First-principles data

DFT (PBEsol) run on clean Si(001)-2×1, band of the wag of SiH2 bonded to C and Ge (mixed with the rock of CH3 bonded to Si; one mode per cell) at the reacting site after the step SiH3CH3(g) → SiH2CH3* + H* (at neighbouring atoms of two dimers in one row (bare Ge and bare Ge)), 2.4 nm² cell (remark: the product may have lower forms) finished: harmonic wavenumber = 635 cm^-1